Simulation summary

Crystal, Symmetry, Method, Theoretical band gap [eV]
Zr6TiVN2 (zirconium titanium vanadium nitride), No. 8, PBEsol+DMFT, 0.00